First-principles data

vdW-DF-cx gives C5H7N11O6 (P-1) (at 2 gigapascals) (remark: doubtful) an effective mass of electrons of 5.83 mₑ.
r2SCAN gives Pb1 S2 Sn1 (Amm2) an effective mass of electrons of 0.22 mₑ.
rev-vdW-DF2 gives Bi1 S2 (C2/m) an effective mass of electrons of 0.37 mₑ.
HSE06 gives F9 Ga1 Sc2 (P-3m1) (-3.6% axial strain along [0001] at fixed cross-section) (remark: doubtful: two programs disagree under PBEsol) an effective mass of electrons of 3.61 mₑ.
LDA predicts that S4 Sn1 Te1 (P2/m) (shear strain of +4.5% between the [100] and [010] directions) has an effective mass of electrons of 0.42 mₑ.
HSE06 gives Mg2LaTaO6 (C2/m) an effective mass of electrons of 0.58 mₑ.
MVS gives sulvanite-type Cu3TaS4 (P-43m) an effective mass of electrons of 1.26 mₑ.
r2SCAN predicts that PbHgZn2Se4 (P3m1) has an effective mass of electrons of 0.61 mₑ.
GAM gives Ag1 Au1 Cd1 S4 Si1 (I-4) an effective mass of electrons of 0.19 mₑ.
LAK gives ordered Mg1.5Zn0.5TiSiO6 (P1) an effective mass of electrons of 3.76 mₑ.
TASK gives ordered KI1.5Br0.5 (C2/m) (remark: doubtful) an effective mass of electrons of 1.47 mₑ.
mBJ predicts that F2 I4 Pb1 Tl2 (I4/mmm) has an effective mass of electrons of 0.52 mₑ.
TASK gives Be1 Cu2 Ge1 S4 (I-4) an effective mass of electrons of 0.50 mₑ.
LDA gives K1 La1 O6 Ti2 (Amm2) an effective mass of electrons of 0.56 mₑ.
HSE06 gives KNbO3 (Pm-3m) (at 8 GPa) an effective mass of electrons of 0.39 mₑ.
TASK gives Cs3 H1 O4 S1 (P-43m) (ε_[111] = +1%, uniaxial) an effective mass of electrons of 0.62 mₑ.
MS2 gives O5 Sn1 W1 (C2) (+3% axial strain along [010] at fixed cross-section) an effective mass of electrons of 1.50 mₑ.
HSE06 predicts that Si (C2/m) (+3.6% biaxial strain in the (010) plane) (remark: doubtful) has an effective mass of electrons of 0.27 mₑ. In the lab, unstrained Si (phase not stated) shows an electron mass of 0.19 m_e (smallest effective mass).
PBEsol predicts that Ba1 Ca1 Ge1 S4 (P21/m) has an effective mass of electrons of 0.70 mₑ.
PBEsol gives Mg3 Se4 Te2 Zn3 (P3m1) an effective mass of electrons of 0.12 mₑ.
vdW-DF-cx gives ramsdellite TiO2 (ε_[010] = +3%, uniaxial) an effective mass of electrons of 2.39 mₑ. As measured, unstrained TiO2 (anatase, I41/amd) has an electron mass of 1 m_e (approximate).
r2SCAN gives ordered Al2Sn0.5Si0.5Te (I-4) (at the lattice parameters of Al4SnSiSe2) an effective mass of electrons of 0.30 mₑ.
PBEsol gives O8 Sr3 V2 (C2) (remark: doubtful) an effective mass of electrons of 2.03 mₑ.
r2SCAN gives ordered K0.25Rb0.75LiTe (I4mm) ((001)-plane biaxial strain: -1.5%, cell clamped out of plane) an effective mass of electrons of 0.26 mₑ.
PBEsol gives Hg2 Mg1 S2 Se1 (Cmc21) an effective mass of electrons of 0.07 mₑ.
r2SCAN gives ordered In0.5Ga0.5N (P-3m1) an effective mass of electrons of 0.24 mₑ.
rVV10 predicts that C28H26Ge2 (P-1) (remark: doubtful: two programs disagree under rVV10) has an effective mass of electrons of 2.65 mₑ.
mBEEF predicts that Bi2 Pb2 Po2 S3 (P-3m1) has an effective mass of electrons of 0.09 mₑ.
HSE06+D3 gives Kr (P63/mmc) (at 1.5 gigapascals) an effective mass of electrons of 0.42 mₑ. In the lab, Kr (solid, Fm-3m) at ambient pressure shows an electron mass of 0.5 m_e (from Wannier series of methyl iodide impurity, impurity absorption spectra).
LDA predicts that LiVSe2 (R3m) (+1.5% biaxial strain in the (0001) plane) has an effective mass of electrons of 1.05 mₑ.
PBEsol predicts that α-AgGaO2 (R-3m) (ε_[0001] = +0.8%, uniaxial) has an effective mass of electrons of 0.32 mₑ.
PBEsol predicts that Ba1 Ge2 Te3 (P-3m1) (at the lattice parameters of BaSn2Te3) has an effective mass of electrons of 0.20 mₑ.